DFT results

Q: What does HISS+SOC give for HgAlSCl (P3m1)?
A: The calculated minimum direct band gap is 2.614 eV and the hole effective mass (harmonic mean over directions) is 0.554 m_0.

Task: estimate the DFT (PBEsol) result for the (100) surface of Ga5P3As2 (C2) (17.5 Å film).
Answer: calculated minimum direct band gap 1.156 eV
Experimentally, GaP0.6As0.4 (alloy, F-43m) has a smallest direct gap of 2.16 eV (polycrystal, 1e+17 carriers per cm³, 300 K, electroreflectance).

Q: What does SCAN+rVV10 give for Sc2Se3 (P-3m1)?
A: The calculated minimum direct band gap is 2.174 eV.
As measured, Sc2Se3 (Fddd) has a band gap of 2.13 eV.

Task: estimate the DFT (PBEsol) result for a film with its surfaces parallel to the (100) planes of CuAsSe2 (approximately 8 Å thick, indexed in the ordered unit cell, with Sb on the outermost As sites).
Answer: calculated minimum direct band gap 0.602 eV